First-principles data

| compound | space group | system | method | net spin moment [μ_B/atom] |
|---|---|---|---|---|
| Ce3La3MgSn | P-4m2 | (110) plane strained biaxially by +2% | DFT (PBEsol) | 0.34 |